Simulation summary

HSE06 on r2SCAN geometries predicts that an O atom (bonded to 1 In, 1 Ga and 1 Zn at 1.82 to 2.17 Å) in low-density a-InGaZnO4 (ρ = 5.24 g/cm³) (defect-free, quenched sample 3) (remark: such values missed their lab check; a learned potential made the glass) has a quadrupole coupling C_Q of ¹⁷O of 4.35 MHz.